First-principles data

Crystal & System & Method & Remark & Nuclear quadrupole coupling constant C_Q of ⁶⁷Zn [MHz] \\
\hline
a-InGaZnO$_{4}$ (cooling rate 3 K/ps) & Zn atom (bonded to 4 O at 1.89 to 2.15 Å), quenched, defect-free, sample ID 2 & r2SCAN with semicore states & such values missed their lab check; a learned potential made the glass & -32.1 \\